At the PBEsol on rescaled r2SCAN geometries (VASP) level, Te_Si at a triple Shockley stacking fault (3SSF) of type (5,3) on (0001) in SiC (silicon carbide) (space group P6<sub>3</sub>mc) (4H polytype, Zhdanov numbers counted towards the Si face, charge 0) (remark: not checked against measurements) shows a segregation energy E<sub>seg</sub> from a cubic site in the bulk to the site nearest the stacking-fault plane (negative values indicate attraction) of -0.315 eV and a minimum segregation energy over sites near the fault (with respect to the cubic site in the bulk, negative for attraction) of -0.409 eV.

According to r²SCAN, interstitial F at the coherent twin boundary on (111) in Pt (space group Fm-3m) (remark: not checked against measurements) has a segregation energy for the most stable site in the planar fault, with negative values meaning binding of -0.700 eV.

At the PBEsol on rescaled r2SCAN geometries (VASP) level, B interstitial at the (111) CTB in Ag (silver) (space group Fm-3m) (remark: not checked against measurements) shows a segregation energy for the most stable site in the planar fault, with negative values meaning binding of -0.072 eV.

According to BEEF-vdW on rescaled rev-vdW-DF2 geometries, one Sc atom filling a single Si vacancy 3.0 Å beneath the Co/Si-terminated (100) facet of CoSi (remark: the same calculation in rev-vdW-DF2 missed its lab check on pure metals) has an energy of segregation from the corresponding site 4.4 Å deep to this site (negative if favorable) of -0.07 eV.

According to BEEF-vdW on rescaled rev-vdW-DF2 geometries, Pt in place of one Al atom 2.9 Å below the Al-terminated NiAl(100) surface (remark: the same calculation in rev-vdW-DF2 missed its lab check on pure metals) has an energy of segregation from the corresponding site 5.7 Å deep to this site (negative if favorable) of -0.59 eV.

At the r²SCAN level, cobalt on the tantalum sublattice at the γ<sub>us</sub> configuration for (110) slip by 1/2[1-11] in Ta (tantalum) (space group Im-3m) (remark: not checked against measurements) shows an E<sub>seg</sub> at the site nearest the fault plane, negative for binding of 0.001 eV and a Δγ per 1% of sites (dilute random solution estimate) of 2.5 mJ/m².

At the RPBE on r2SCAN geometries level, Ni on Al's site at the antiphase boundary on (110) in RhAl (space group Pm-3m) (with a shift of 1/2[1-11], after sliding sideways from the ideal structure) (remark: not checked against measurements; this method finds another magnetic state) shows an E<sub>seg</sub> at the site nearest the fault plane, negative for binding of 0.417 eV and a segregation energy at the lowest-energy site near the fault (negative = bound) of 0.281 eV.

According to RPBE on rescaled rev-vdW-DF2 geometries, H in place of one Ti atom 0.2 Å below the TiN(100) surface (H sits at the side of the vacancy, whose formation is included) (remark: the same calculation in rev-vdW-DF2 missed its lab check on pure metals; reference state: run without spin, though it may be magnetic) has an energy of segregation from the corresponding site 4.2 Å deep to this site (negative if favorable) of -0.32 eV.

According to PBEsol on r2SCAN geometries, In on Rh's site at the coherent twin boundary on (111) in Rh (space group Fm-3m) (remark: not checked against measurements) has a segregation energy E<sub>seg</sub> on the site near the fault with the lowest r2SCAN energy, which this method does not place lowest, negative when bound of -0.044 eV.

According to RPBE on rescaled rev-vdW-DF2 geometries, substitutional Ga on one Sc site 2.6 Å below the Sc-terminated ScSi(010) surface (axes c < a < b) (remark: the same calculation in rev-vdW-DF2 missed its lab check on pure metals; run without spin, though it may be magnetic; reference state: run without spin, though it may be magnetic) has an energy of segregation from the corresponding site 4.8 Å deep to this site (negative if favorable) of -0.09 eV.

At the r²SCAN level, Co on Ti's site at the I2 stacking fault on (0001) in Ti (space group P63/mmc) (remark: not checked against measurements; a lower structure may be missing; this method probably overstates the magnetism) shows an E<sub>seg</sub> at the site nearest the fault plane, negative for binding of -0.218 eV.

At the r²SCAN level, interstitial N at the coherent twin boundary on (112) in Nb (space group Im-3m) (after sliding sideways from the ideal structure) (remark: not checked against measurements; may be too low, as whole planes slid; may not be converged with the cell's size) shows a segregation energy for the most stable site in the planar fault, with negative values meaning binding of 0.098 eV.

At the r2SCAN (VASP) level, Cu substituting for Sc at the (111) coherent twin boundary in Al<sub>3</sub>Sc (scandium trialuminide) (space group Pm-3m) (a mirror twin) (remark: not checked against measurements; the reference site may not be converged) shows an E<sub>seg</sub> at the site nearest the fault plane, negative for binding of -0.168 eV, a segregation energy at the lowest-energy site near the fault (negative = bound) of -0.187 eV and a change in the fault energy per 1% of sites (of the Sc sites, estimated for a dilute random solution) of -2.5 mJ/m².

According to r²SCAN, cobalt on a rhenium site at an I2-type (0001) stacking fault in Re (rhenium) (space group P6<sub>3</sub>/mmc) (remark: not checked against measurements) has an E<sub>seg</sub> at the site nearest the fault plane, negative for binding of 0.120 eV and a segregation energy at the lowest-energy site near the fault (negative = bound) of 0.001 eV.

At the PBEsol on r2SCAN geometries level, gallium on a hafnium site at an I2-type (0001) stacking fault in Hf (hafnium) (space group P6<sub>3</sub>/mmc) (remark: not checked against measurements) shows an E<sub>seg</sub> at the site nearest the fault plane, negative for binding of -0.294 eV.

According to RPBE on rescaled rev-vdW-DF2 geometries, the Zr_Ir defect 0.6 Å beneath the Si-terminated (011) surface of IrSi (axes b < a < c, Zr relaxes off the site) (remark: the same calculation in rev-vdW-DF2 missed its lab check on pure metals; reference state: a whole plane shifted sideways, so it may depend on the slab's size) has an energy of segregation from the corresponding site 3.5 Å deep to this site (negative if favorable) of -0.09 eV.